ordered Mg0.5Cd0.5Se [Pc] by r²SCAN+rVV10 -> electron mass (at 18° from the normal to the bc plane) 0.16 m_e, electron mass (along b) 0.17 m_e, electron mass (at 18° from c) 0.19 m_e